First-principles data

Compound & Symmetry & Theory & net magnetization [Bohr magnetons per atom] \\
\hline
B4Ir4La & P42/n, tetragonal & DFT-PBEsol & 0.0 \\
As2O6Pd & P-31m, trigonal & r2SCAN+rVV10 & 0.0 \\